Computed values

P6_3/m LaBr3(10-10) deposited on F-43m InP(110)
functional: r2SCAN+rVV10 with HSE06 band edges
VBM of LaBr3 relative to InP: -2.00 eV
CBM of LaBr3 relative to InP: 1.02 eV

Fm-3m PbS(100) covered by Im-3m Mo(100)
functional: r2SCAN+rVV10
shortest nearest-neighbour distance across the interface: 2.41 Å
potential step due to the interface dipole: -0.199 eV

Fm-3m Li2O(111) covered by R32 Ni3S2(10-11), coincidence cell 2
functional: r2SCAN+rVV10
remark: this method failed a lab check: work of separation
work of separation: 0.551 J m⁻²

R-3c Ti2O3(0001) covered by Fm-3m Pt(111)
functional: r2SCAN+rVV10
work of separation: 3.27 J m⁻²
shortest nearest-neighbour distance across the interface: 2.30 Å

R3m MoS2(0001) on R-3 ZnPdF6(01-12)
functional: r2SCAN+rVV10
work of separation: 0.293 J m⁻²
shortest nearest-neighbour distance across the interface: 2.74 Å
potential step due to the interface dipole: -1.99 eV

R-3m Ba3Nb2O8(01-15) covered by P-4m2 AlInP2(100) [zincblende (110)]
functional: r2SCAN+rVV10
work of separation: 1.35 J m⁻²
shortest nearest-neighbour distance across the interface: 1.79 Å
potential step due to the interface dipole: 1.40 eV

P-3m1 ZrS2(0001) deposited on Fm-3m CaTe(100)
functional: r2SCAN+rVV10 with HSE06 band edges
VBM of ZrS2 relative to CaTe: -1.77 eV
CBM of ZrS2 relative to CaTe: -2.12 eV

P4_2/mnm TiO2(100) covered by Fd-3m LiZn(100)
functional: r2SCAN+rVV10
shortest nearest-neighbour distance across the interface: 1.79 Å
potential step due to the interface dipole: -2.09 eV